Computed values

## gaseous C2Cl4, name: tetrachloroethylene
r²SCAN-D4//ωB97X-D3(BJ) results
remark: not checked against measurements
vertical detachment energy (VDE) of the anion: 2.94 eV